Computed values

IrNa$_4$O$_4$(001) surface (No. 87), thickness t = 4.7 Å by PW91 (remark: doubtful: it includes the strain energy of another functional's geometry) → surface energy σ 0.5 J/m2
MoW$_2$Ge$_2$Si$_4$ (No. 42) by r2SCAN → cell length a 4.597 Å, b lattice parameter 7.932 Å, c 13.78 Å